Calculated properties

formula  symmetry  system  functional  electron affinity (EA) [eV]
AlBN2  P3m1  (11-20) surface, 8.6 Å film  HSE06@PBE  2.12
ordered Si0.5Ge0.5 (11-20)  P3m1  6.0 Å film, hydrogen-capped  rev-vdW-DF2  3.30
Bi1 S3 Sb1  P21/m  2D sheet, 2 layers  HSE06@PBE  4.98
C1 Ge1 Si1 Sn1 (11-20)  P3m1  3.7 Å film  r²SCAN  4.06
insoluble anhydrite (anhydrous calcium sulfate)  -  (100) surface, 10.5 Å film  r²SCAN+D3(BJ)-ATM  1.31
ordered Sn0.25Si0.75 (010)  Fmm2  9.6 Å film, hydrogen-capped  rSCAN  3.75
In1 N3 Sc2 (10-10)  P-3m1  8.4 Å film  SCAN  3.36
aluminium nitride  -  (110) slab, about 11 Å thick, with Ga for the outermost Al  r²SCAN  3.30